{"compound": "elementary step cyclo[CH(SiH)CHCHCHCH]* → cyclo[CH(Si)CHCHCHCH]* + H* on the Si/Ti-terminated Ti5Si3(0001) surface", "method": "rev-vdW-DF2", "remark": "not checked against measurements; the program warned about an electronic state", "reaction energy (each species adsorbed separately) [eV]": -0.84}
{"compound": "F-terminated bixbyite In2O3(111) (3.4 F nm⁻²)", "system": "ligand transfer F* + SiBr4 → Br* + SiFBr3, which hands Br to a top In atom (originally bonded to 3 O and 3 F), lateral cell area of 1.78 nm²", "method": "HSE06-D3(BJ)//r²SCAN+rVV10", "remark": "not checked against measurements", "reaction energy (from the separated reactants to the separated products) [eV]": -1.22, "reaction energy (from the separated reactants to the adsorbed products, before desorption) [eV]": -1.92, "desorption energy of the gaseous product [eV]": 0.70}
{"compound": "dissociation of adsorbed CH3C(CH3)CH3 into adsorbed CH3C(CH2)CH3 and H on the Hf/N-terminated HfN(100) surface", "method": "optB88-vdW//rev-vdW-DF2", "remark": "not checked against measurements", "reaction energy (each species adsorbed separately) [eV]": 0.18}
{"compound": "reaction Ru(Me-amd)2(CO)2* → Ru(CH3NC(CH3)NCH2)(Me-amd)(CO)2* + H* on Ru(0001) precovered with 12.6 Si per nm²", "system": "1.59 nm² cell, Me-amd: N,N'-dimethylacetamidinate", "method": "optB88-vdW//rev-vdW-DF2", "remark": "this method puts whole depositions too far uphill; the surface itself rearranges; an adsorbed state may be short-lived; the layer rearranges into a higher form than its reference, and a lower one may exist; the layer has a lower arrangement that the search missed; the search may have missed a lower arrangement of the layer", "reaction energy (each species adsorbed separately) [eV]": -2.13}
{"compound": "Si40O40N18C10H14 model of amorphous SiOCN with 11 at.% hydrogen", "system": "reaction Si-N + HBr → Si-Br + H-N of one molecule with one Si-N bond, at a 1.75 Å bond chosen for low transition-state and product energies, attacked Si: 2 O + 2 N, leaving N: 3 Si at 125° and 126° to the bond", "method": "r²SCAN+rVV10", "remark": "this method missed its lab check on reaction energies; the glass is a bond-switching model", "reaction energy (from the free gas and the empty glass, negative if favourable) [eV]": -0.98}
{"compound": "the reaction SiBrN(CH3)2* → N(CH3)2* + SiBr* on Si-terminated ZrSi2(021) (axes c < a < b)", "method": "optB88-vdW//rev-vdW-DF2", "remark": "not checked against measurements", "reaction energy (each species adsorbed separately) [eV]": -0.67}
{"compound": "Si0.5Ge0.5(100)-(2×1), with one F on each dimer atom", "system": "etch step (*GeF)(*Si)2SiF + F(g) → (*Si)2SiF2 + *GeF• (F• breaking the Si-Ge dimer bond, from the Si side), at a site where one Si atom starts bonded to F at 1.59, Si at 2.35, Si at 2.36, Ge at 2.47 Å, 1.22 nm² cell", "method": "rev-vdW-DF2//r²SCAN+rVV10", "remark": "not checked against measurements; one random arrangement of the alloy", "reaction energy (from the separated reactants to the product) [eV]": -4.67}
{"compound": "reaction SiI* + H* → HI* + Si* on Mo/Si-terminated tetragonal MoSi2(110)", "method": "rev-vdW-DF2", "remark": "not checked against measurements", "reaction energy (each species adsorbed separately) [eV]": 0.82}
{"compound": "elementary step SiF3CH3* + * → CH3* + SiF3* on Pt(111)", "method": "optB88-vdW//rev-vdW-DF2", "remark": "not checked against measurements", "reaction energy (each species adsorbed separately) [eV]": -0.76}
{"compound": "5-fold site on the ScF3(100) surface", "system": "ligand transfer F* + HBr → Br* + HF, which hands Br to a top Sc atom (originally bonded to 5 F), lateral cell area of 1.62 nm²", "method": "HSE06-D3(BJ)//r²SCAN+rVV10", "remark": "not checked against measurements", "reaction energy (from the separated reactants to the separated products) [eV]": -0.08, "reaction energy (from the separated reactants to the adsorbed products, before desorption) [eV]": -0.39, "desorption energy of the gaseous product [eV]": 0.31}
{"compound": "H2O* dissociation to OH* + H* on Cl/Mo(321) with 7.2 Cl atoms/nm²", "system": "simulation cell of 1.11 nm² in the surface plane", "method": "rev-vdW-DF2", "remark": "not checked against measurements", "reaction energy (each species adsorbed separately) [eV]": -1.32}
{"compound": "elementary step Co(CH2CHCH2)(CO)* → Co(CH2CHCH2)* + CO* on CoSi2(110) with mixed Co/Si termination", "method": "optB88-vdW//rev-vdW-DF2", "remark": "this method puts whole depositions too far uphill", "reaction energy (each species adsorbed separately) [eV]": -1.03}
{"compound": "amorphous-phase InGaZnO4", "system": "reaction Ga-O + HBr → Ga-Br + H-O of one molecule with one Ga-O bond, local geometry of one site picked for a low-energy final state: 1.91 Å bond from the attacked Ga (5 O ligands) to the leaving O (bound to 3 Ga, angles to the bond 125° and 131°)", "method": "PBE0-D3(BJ) on r²SCAN+rVV10 geometries", "remark": "the same calculation in r2SCAN+rVV10 missed its lab check on reaction energies; a learned potential made the glass; other bonds change too; the search is unsure in glasses with a metal; the molecule falls apart with no barrier; includes a lasting rearrangement of the glass", "reaction energy (from the free gas and the empty glass, negative if favourable) [eV]": -0.64}
{"compound": "Ge(110) with one F on each top Ge atom", "system": "etch step (*Ge)GeF3 + Cl2(g) → *GeCl + GeClF3(g) (Cl2 breaking the last Ge-Ge back bond; once the site has reacted with 2 F2), lateral cell area of 1.36 nm²", "method": "HSE06-D3(BJ)//r²SCAN+rVV10", "remark": "not checked against measurements", "reaction energy (from the separated reactants to the separated products) [eV]": -2.80}
{"compound": "H-terminated InN(0001)-(2×2) with N adatoms", "system": "reaction CH3(g) + H* → CH4(g) (abstraction by a radical) at a surface N adatom, 1.30 nm² slab cell", "method": "RPBE//r²SCAN+rVV10", "remark": "not checked against measurements", "reaction energy (from the separated reactants to the separated products) [eV]": -0.10, "reaction energy (from the separated reactants to the adsorbed products, before desorption) [eV]": -0.10, "desorption energy of the gaseous product [eV]": -0.01}
{"compound": "amorphous GeO2", "system": "reaction Ge-O + HBr → Ge-Br + H-O of one molecule with one Ge-O bond, at one 1.74 Å bond picked for a low product, with the attacked Ge bonded to 4 O, and the leaving O to 2 Ge at an angle of 136° to the bond", "method": "r²SCAN on r²SCAN+rVV10 geometries", "remark": "the same calculation in r2SCAN+rVV10 missed its lab check on reaction energies; a learned potential made the glass; the attacked bond doesn't fully break", "reaction energy (from the free gas and the empty glass, negative if favourable) [eV]": -0.82}
{"compound": "SiI3CH3* → SiI2CH3* + I* on the Si-terminated Mo5Si3(110) surface", "method": "rev-vdW-DF2", "remark": "not checked against measurements", "reaction energy (each species adsorbed separately) [eV]": -1.75}
{"compound": "the reaction N(CH3)2* → CH3NCH2* + H* on Si-terminated Mo3Si(110) precovered with 8.9 C per nm²", "system": "1.35 nm² cell", "method": "RPBE//rev-vdW-DF2", "remark": "not checked against measurements; the surface itself rearranges; may include a further rebuilding of the surface", "reaction energy (each species adsorbed separately) [eV]": 0.72}
{"compound": "the reaction CH3N(CH3)CH2CHN(CH3)CH3* → CH3N(CH3)CHCH2* + N(CH3)2* on Ni/Si-terminated NiSi(010) (axes b < a < c)", "method": "rev-vdW-DF2", "remark": "not checked against measurements", "reaction energy (each species adsorbed separately) [eV]": -0.84}
{"compound": "F-terminated Si(110) (one F per surface Si atom)", "system": "etch step (*Si)(*SiF)2SiF + H(g) → Si-H-Si, with the radical bridging the two atoms whose bond has parted (H• breaking the Si-Si chain bond), periodic slab with a lateral area of 1.25 nm²", "method": "r²SCAN+rVV10", "remark": "not checked against measurements", "reaction energy (from the separated reactants to the product) [eV]": -0.44}
{"compound": "hydroxylated α-Al2O3(0001), with 15.3 bridging OH per nm²", "system": "reaction O-H* + Ta(NtBu)(NMe2)3 → O-Ta(NtBu)(NMe2)2* + HNMe2 (first ligand exchange), 1.37 nm² cell", "method": "HSE06-D3(BJ)//r²SCAN+rVV10", "remark": "not checked against measurements; other bonds change too", "reaction energy (from the separated reactants to the separated products) [eV]": -1.80}
{"compound": "reaction CH3C* → CH3* + C* on Al/Cu-terminated θ-CuAl2(101)", "method": "RPBE//rev-vdW-DF2", "remark": "not checked against measurements; the surface itself rearranges", "reaction energy (each species adsorbed separately) [eV]": 0.09}
{"compound": "amorphous-phase ZrSiO4", "system": "reaction Zr-O + NH3 → Zr-NH2 + H-O of one molecule with one Zr-O bond, at one representative 2.24 Å Zr–O bond, attacked Zr coordinated by 6 O, leaving O by 1 Si and 2 Zr at 106° and 129° to that bond", "method": "rev-vdW-DF2 on r²SCAN+rVV10 geometries", "remark": "the same calculation in r2SCAN+rVV10 missed its lab check on reaction energies; a learned potential made the glass; other bonds change too; the search is unsure in glasses with a metal; the attacked bond doesn't fully break", "reaction energy (from the free gas and the empty glass, negative if favourable) [eV]": 1.22}
{"compound": "hydroxylated (0001) slab of hexagonal La2O3 bearing 10.0 OH per square nanometer of surface", "system": "reaction OH* + H2O2 → OOH* + H2O (surface group's replacement), 1.20 nm² slab cell", "method": "RPBE//r²SCAN+rVV10", "remark": "not checked against measurements; the product isn't quite the equation's", "reaction energy (from the separated reactants to the separated products) [eV]": -0.17, "reaction energy (from the separated reactants to the adsorbed products, before desorption) [eV]": -0.16, "desorption energy of the gaseous product [eV]": -0.02}
{"compound": "reaction Ir(cod)(Cp)* + O* → Ir(Cp)* + cyclo[CH(O)CH2CH2CHCHCH2CH2CH]* on Ir(211)", "system": "cod: 1,5-cyclooctadiene", "method": "optB88-vdW//rev-vdW-DF2", "remark": "this method puts whole depositions too far uphill; an adsorbate's ring lies on the surface, and has nearly left its metal", "reaction energy (each species adsorbed separately) [eV]": -0.70}
{"compound": "amorphous-phase GeSe", "system": "reaction Ge-Se + H2 → Ge-H + H-Se of one molecule with one Ge-Se bond, one typical 2.38 Å bond, attacked Ge coordination: 2 Se + 2 Ge, leaving Se coordination: 2 Ge, angle at leaving Se: 105°", "method": "PBE0-D3(BJ) on r²SCAN+rVV10 geometries", "remark": "the same calculation in r2SCAN+rVV10 missed its lab check on reaction energies; a learned potential made the glass", "reaction energy (from the free gas and the empty glass, negative if favourable) [eV]": 1.21}
{"compound": "organosilicate glass (SiCOH) with one methyl group to three Si (modelled as Si30C10O55H30)", "system": "reaction Si-O + CH3OH → Si-OCH3 + H-O of one molecule with one Si-O bond, at one 1.6 Å bond picked as typical, with the attacked Si bonded to 4 O, and the leaving O to 2 Si at an angle of 147° to the bond", "method": "PBE0-D3(BJ) on r²SCAN+rVV10 geometries", "remark": "the same calculation in r2SCAN+rVV10 missed its lab check on reaction energies; the glass is a bond-switching model", "reaction energy (from the free gas and the empty glass, negative if favourable) [eV]": 0.30}
{"compound": "reaction Rh(acac)(CO)2* → Rh(CH3C(O)CHC(CH2)O)(CO)2* + H* on Rh(100)", "system": "acac: acetylacetonate", "method": "RPBE//rev-vdW-DF2", "remark": "this method puts whole depositions too far uphill", "reaction energy (each species adsorbed separately) [eV]": 0.04}
{"compound": "Al(N(CH3)2)2(C5H5)_ads → Al(N(CH3)2)(C5H5)_ads + N(CH3)2_ads on the Al-terminated NiAl (100) surface", "method": "r²SCAN+rVV10//rev-vdW-DF2", "remark": "this method puts whole depositions too far uphill; an adsorbate's ring lies on the surface, and has nearly left its metal", "reaction energy (each species adsorbed separately) [eV]": -0.11}
{"compound": "Si28B24N54C8H10 model of amorphous SiBCN with 8 at.% hydrogen", "system": "reaction Si-C + CH3OH → Si-OCH3 + H-C of one molecule with one Si-C bond, minimum from a search over such bonds", "method": "rev-vdW-DF2 on r²SCAN+rVV10 geometries", "remark": "the same calculation in r2SCAN+rVV10 missed its lab check on reaction energies; the glass is a bond-switching model; this glass's gap and easiest reactions may be those of defects; the attacked bond doesn't fully break", "reaction energy (from the free gas and the empty glass, negative if favourable) [eV]": -2.90}
{"compound": "the reaction SiH3OCH3* → SiH2OCH3* + H* on Si-terminated HfSi(210) (axes b < c < a)", "method": "rev-vdW-DF2", "remark": "not checked against measurements", "reaction energy (each species adsorbed separately) [eV]": -0.08}
{"compound": "RuAl(110), Al/Ru-terminated: CN* → C* + N*", "method": "rev-vdW-DF2", "remark": "not checked against measurements", "reaction energy (each species adsorbed separately) [eV]": -0.55}